Computed values

compound  symmetry  theory  shortest interlayer contact [angstrom]
IrNbTe$_{4}$  Pmn2$_{1}$, orthorhombic  r2SCAN+rVV10  3.82
VSe$_{5}$  Cmcm, orthorhombic  r2SCAN+rVV10  3.92